YRhSn (P-62m), elements: metals; r2SCAN; energy of the cheapest swap of two unlike atoms: 1.89 eV
BaLa3GeN2 (Cmcm); r2SCAN; energy of formation: -1.08 eV/atom
Ta2O5 (I-4); DD-r2SCANH with spin-orbit coupling; computed band gap: 5.20 eV; vs lab value: Ta2O5 (phase not stated): band gap = 4.2 eV (300 K)
CaB2C2 (I4/mcm); r2SCAN; volume: 10.6 Å³/atom